Simulation summary

RPBE//r2SCAN+rVV10 gives the etch step (*O)2SiF(OH) + HF(g) + H2O(g) → (*O)2SiF2 + H2O(g) + H2O(g) (HF replacing OH, with H2O as the proton's relay) on amorphous SiO2 with 4.1 OH per nm² (at a site where one Si atom starts bonded to F at 1.59, O at 1.59, O at 1.61, O at 1.63 Å, 1.45 nm² cell) (remark: r2SCAN+rVV10 missed its lab check on barriers; one patch of a glass that a learned potential made; one site of one small amorphous model; the products lie above the transition state; the reference surface relaxed to a lower form; the saddle covers only part of the step; the surface is metastable, as it has a lower form) an activation barrier (from the adsorbed state) of 0.76 eV, a transition-state energy (relative to the separated reactants) of 0.24 eV and an overall barrier (largest rise from any state to a later one, desorption included) of 0.76 eV.
optB88-vdW//r2SCAN+rVV10 gives the reaction O-H* + MoOF4 → O-MoF4(OH)* on amorphous HfO2 with 6.7 OH per nm² (1.19 nm² cell) (remark: r2SCAN+rVV10 missed its lab check on barriers; a higher saddle may lie on the way; includes a rearrangement of the surface; one patch of a glass that a learned potential made; other bonds change too; the adsorbed molecule has a nearly broken bond; the saddle may be that of another motion) an activation barrier (from the adsorbed state) of 1.34 eV.
RPBE//r2SCAN+rVV10 predicts that the etch step Cl2(g) → Cl (held as an anion, near the surface but with no covalent bond to it) + Cl (on a further Si and a further Si), with the surface's Si-Si parted (the first reaction of Cl2 near the Ge-Si back bond of (*Si)2(*SiCl)GeCl; Ge in place of the reacting Si atom) on Si(100)-(2×1), with one Cl on each dimer atom (1.18 nm² cell) (remark: r2SCAN+rVV10 missed its lab check on barriers; another bond may react more easily) has an activation barrier (from the adsorbed state) of 1.39 eV, a transition-state energy (relative to the separated reactants) of 1.50 eV, a reverse barrier of 0.31 eV and an overall barrier (largest rise from any state to a later one) of 1.50 eV.
r2SCAN+rVV10 predicts that the reaction O-H* + GaCl3 → O-GaCl2* + HCl (first ligand exchange) on hydroxylated (0001) surface of wurtzite-type ZnO, bearing 5.6 bridging OH groups per square nanometre (slab model with a 1.08 nm² lateral cell) (remark: this method missed its lab check on barriers; the polar slab has an unscreened field; the saddle may be that of another motion) has an activation barrier (from an intermediate) of 1.99 eV, a transition-state energy (relative to the separated reactants) of -1.95 eV, a reverse barrier (from an intermediate) of 1.33 eV and an overall barrier (largest rise from any state to a later one, desorption included) of 2.50 eV.
RPBE//r2SCAN+rVV10 predicts that the reaction SiPh(OMe)3 → SiPh(OMe)2* + OMe* (SiPh(OMe)3 = trimethoxy(phenyl)silane) on Cu(111) (clean surface) (1.48 nm² of surface per supercell) (remark: r2SCAN+rVV10 missed its lab check on barriers) has an activation barrier (from the adsorbed state) of 1.28 eV and a transition-state energy (relative to the separated reactants) of 3.02 eV.
RPBE//r2SCAN+rVV10 predicts that the etch step (*Si)2(*SiF)GeF + HF(g) → (*Si)(*SiF)GeF2 + *SiH (HF breaking the Ge-Si back bond) on Si0.5Ge0.5(100)-(2×1), with one F on each dimer atom (at a site where one Ge atom starts bonded to F at 1.74, Si at 2.40, Si at 2.41, Si at 2.46 Å, 1.22 nm² cell) (remark: r2SCAN+rVV10 missed its lab check on barriers; one random arrangement of the alloy) has an activation barrier (from the adsorbed state) of 1.74 eV, a transition-state energy (relative to the separated reactants) of 1.63 eV and a reverse barrier of 1.17 eV.
optB88-vdW//r2SCAN+rVV10 gives the reaction BuCN → C5H8N* + H* (by C-H scission; BuCN = pentanenitrile) on Mo(110) (clean surface) (1.12 nm² of surface per supercell) (remark: r2SCAN+rVV10 missed its lab check on barriers) an activation barrier (from the adsorbed state) of 0.86 eV and a transition-state energy (relative to the separated reactants) of -2.49 eV.
RPBE//r2SCAN+rVV10 predicts that the reaction PhCOOH → C7H5O2* + H* (by C-H scission; PhCOOH = benzoic acid) on Ru(0001) (clean surface) (1.01 nm² of surface per supercell) (remark: r2SCAN+rVV10 missed its lab check on barriers) has an activation barrier (from the adsorbed state) of 0.89 eV and a transition-state energy (relative to the separated reactants) of 0.51 eV.
HSE06-D3(BJ)//r2SCAN+rVV10 gives the reaction Mo(NMe2)4 → MoC8H24N4* (in which the surface's N-Si bond parts; Mo(NMe2)4 = tetrakis(dimethylamido)molybdenum) on amorphous Si3N4 with 4.3 NH2 and 4.3 NH per 100 Å² of surface (1.16 nm² of surface per supercell) (remark: r2SCAN+rVV10 missed its lab check on barriers; a structure isn't fully relaxed; its edge-sharing tetrahedra may be unusually reactive; one patch of a glass that a learned potential made; the adsorbed and transition states count from slightly different forms of the surface; the slab has a lower form) an activation barrier (from the adsorbed state) of 1.58 eV.
ωB97M-V//r2SCAN+rVV10 predicts that the reaction SiH2Cl* + H* → SiH2* + HCl(g) (elimination from an adsorbed fragment; the group's Cl leaves with the other site's H, and its Si atom bonds to that site) at two neighbouring atoms of a step's edge (Si-SiH2Cl and Si-H) on stepped (000-1) surface of 4H-SiC (bilayer step height), all other surface sites capped by H (slab model with a 2.62 nm² lateral cell) (remark: not checked against measurements) has an activation barrier of 2.94 eV and a reverse barrier (from the adsorbed products) of 0.64 eV.
r2SCAN+rVV10 gives the etch step *Mg + *OH + HCl(g) → *Mg-Cl + H2O(g) (HCl turning OH into H2O; once the site has reacted with 1 HCl) on pristine MgO(100) (simulation box with 1.41 nm² in-plane area) (remark: not checked against measurements) an activation barrier (from the adsorbed state) of 1.05 eV, a transition-state energy (relative to the separated reactants) of 0.28 eV and an overall barrier (largest rise from any state to a later one, desorption included) of 1.35 eV.
r2SCAN+rVV10 predicts that the reaction C5H13O2Si* + H2O → C5H14O3Si + H* at a full inhibitor layer of trimethoxy(propyl)silane (bound by Si(nPr)(OMe)3 → SiC5H13O2* + CH2O* + ½ H2; 2.0 per nm²) on W(110) (clean surface) (1.48 nm² of surface per supercell) (remark: this method missed its lab check on layers' densities and losses; a lower path may exist; other bonds change too; the reference surface relaxed to a lower form) has an activation barrier (from the adsorbed state) of 1.32 eV and a transition-state energy (relative to the separated reactants) of 0.91 eV.